Simulation summary

RPBE//r2SCAN+rVV10 gives the etch step (*N)SiF3 + HF(g) + H2O(g) → *NH + H2O(g) + SiF4(g) (HF breaking the last Si-N back bond, with H2O as the proton's relay; once the site has reacted with 2 HF; the site also has a dative bond to *NH2) on (10-10) surface of β-Si3N4 terminated by NH2 (4.5 nm⁻²) and NH (4.5 nm⁻²) (lateral cell size: 1.32 nm²) (remark: not checked against measurements) a total binding energy of the two coadsorbed reactants relative to the free molecules and surface (negative if bound) of -0.71 eV, a ΣE(isolated products) − ΣE(isolated reactants) of -1.07 eV, an energy of the adsorbed products relative to the separated reactants of -1.31 eV and an E_des (both gaseous products together) of 0.24 eV.

HSE06-D3(BJ)//r2SCAN+rVV10 with a ωB97M-V cluster correction gives the reaction O-H* + SiCl4 + MeNH2 → O-SiCl3* + MeNH2·HCl (first ligand exchange) on (101) face of α-cristobalite (SiO2) bearing 4.9 single silanols (≡Si–OH) per square nanometre (computational cell spanning 1.63 nm^2) (remark: not checked against measurements) a coadsorption energy of both molecules in the pre-reaction state, negative when bound of -1.38 eV, a final-state energy with the by-product desorbed, referenced to the isolated reactants of -0.91 eV, a ΔE (separated reactants → adsorbed products, before desorption) of -2.60 eV and a ΔE_des (gaseous product) of 1.69 eV.

HSE06-D3(BJ)//r2SCAN+rVV10 gives the etch step *Al + *NH + HCl(g) + H2O(g) → *Al-Cl + *NH-H + H2O(g) (HCl splitting its H-Cl bond over Al and NH, with H2O as the proton's relay) on AlN(10-10) surface with one OH on every surface Al atom and one H on every surface N atom (lateral cell size: 0.93 nm²) (remark: not checked against measurements; the surface is metastable, as it has a lower form) a total binding energy of the two coadsorbed reactants relative to the free molecules and surface (negative if bound) of -1.00 eV, a ΣE(isolated products) − ΣE(isolated reactants) of 1.55 eV and an energy of the adsorbed products relative to the separated reactants of 1.08 eV.

r2SCAN+rVV10 predicts that the etch step (*Si)2(*SiH)Si(NH2) + H2O(g) + H2O(g) → (*Si)2Si(NH2)(OH) + *SiH2 + H2O(g) (H2O breaking the Si-Si dimer bond, with a second H2O as the proton's relay) on Si(100)-(2×1), with one NH2 and one H on each dimer, and every NH2 on the same side of the row (1.18 nm² cell) (remark: not checked against measurements) has a total binding energy of the two coadsorbed reactants relative to the free molecules and surface (negative if bound) of -1.16 eV, a ΣE(isolated products) − ΣE(isolated reactants) of -1.05 eV, an energy of the adsorbed products relative to the separated reactants of -1.54 eV and an E_des of the gaseous product of 0.49 eV.